* 4H-SiC in P63mc, Ga on Si's site next to P on Si's site, 4H polytype, charge 0, Cs symmetry: HSE06 at r2SCAN's lattice mean P–C distance (defect P to 4 C neighbours) 1.813 Å